DFT results

Q: What does DFT (PBEsol) give for Mo₄GaGeC₂ (P6̄m2) (-4.5% strain along [0001], no Poisson relaxation)?
A: The density of electronic states g(E) within roughly 0.2 eV on either side of the Fermi level is 0.504 states/eV per atom, the E_strain is 31.33 meV per atom and the tension-positive uniaxial stress is -16.93 GPa.